First-principles data

rVV10 predicts that CAuClSe [Cmcm] has a volume of 25.9 Å³/atom.
HSE06 gives MnCo [Pnma] a calculated band gap of 0.00 eV.
PBEsol gives PtGe6S2Se5 [C2/m, no. 12] a mean distance from the Pt site to its 6 nearest neighbours of 2.688 Å.
LAK predicts that Bi2AlS4Cl [C2/m, no. 12] (remark: doubtful: it includes the strain energy of another functional's geometry) has an energy of formation of -0.80 eV/atom.
PBEsol predicts that FeCoRuGe [P3m1, no. 156] (P3m1-type order, 67% pairs of dissimilar atoms) has a volume of 12.2 Å³/atom.
WC predicts that NbCu2CoAl2 [Pmma, no. 51] has a density of states within about 0.4 eV of the Fermi level of 0.580 states/eV per atom.
PBEsol gives HfTi5Ga4 [P4/m, no. 83] (lattice parameters set to HfTi5Si4 values) a density of states within about 0.2 eV of the Fermi level of 1.193 states/eV per atom.
HSE06 gives NbV4Ir [F-43m, no. 216] (lattice parameters set to NbV4Co values) a calculated band gap of 0.00 eV.